* trigonal Mg$_2$SnSe$_3$ (No. 164): r²SCAN formation enthalpy -1.06 eV per atom